Ru3Co2Ni (P-3m1), on the lattice of Fe3Co2Ni | DFT (r2SCAN) | density of states within about 0.2 eV of the Fermi energy 0.836 states/eV per atom | spin polarization around the Fermi energy 13.05 % | maximum site-projected spin moment 1.899 μ_B
As1 I1 Na1 P1 (P4mm) | r2SCAN+rVV10 (remark: doubtful: it includes the strain energy of another functional's geometry) | formation energy per atom -0.3 eV atom⁻¹
La1 Lu1 Mg1 S4 (I4mm) | HSE06@PBE | theoretical smallest valence-to-conduction band gap at the same k-point 3.082 eV
As1 In2 N1 (P$\bar{4}$m2) | PW91 | V/N 22 A^3/atom
Al1 Fe1 La2 O6 (R$\bar{3}$) | DFT-PBEsol | maximum site-projected spin moment 0.878 μ_B
As1 Nb4 P3 (C2), +1.2% strain applied along the [010] axis | PET-OMat-S (machine-learned potential) | ΔE vs. the undeformed cell 1.251 meV atom⁻¹ | applied uniaxial stress (σ > 0 for tension) 2.078 GPa
InGaSc2N4 (P3m1), P3m1 order with 10% unlike pairs | MACE-MPA-0 (machine-learned potential) | V/N 14 A^3/atom
Co3NiSi8 (Cmmm), -1.5% biaxial strain in the (001) plane | MACE-MPA-0 (machine-learned potential) | ΔE vs. the undeformed cell 6.562 meV atom⁻¹ | mean in-plane normal stress in the tension-positive convention -5.510 GPa
B4 Cr1 W1 (P$\bar{6}$m2) | SCAN (remark: doubtful: it includes the strain energy of another functional's geometry) | formation energy per atom -0.3 eV atom⁻¹
C1 N2 Nb2 Zr1 (P3m1) | DFT (r2SCAN) | ρ$_{calc}$ 7.709 g/cm^3 | mean nearest-neighbor separation 2.228 Å | lattice parameter a 3.182 Å | unit-cell parameter c 7.788 Å | average of the 6 shortest interatomic distances from the Zr site 2.295 Å
Co2Pd (P-3m1), -3% biaxial strain in the (0001) plane, other dimensions held | DFT-PBEsol | frequency of the lowest Γ-point optical mode (negative values denote imaginary frequencies) 104.8 1/cm
SrLaGaO4 (I4mm), -0.75% biaxial strain in the (110) plane | PBE+D3 (remark: doubtful) | directionally averaged hole effective mass (harmonic mean) 2.316 m_0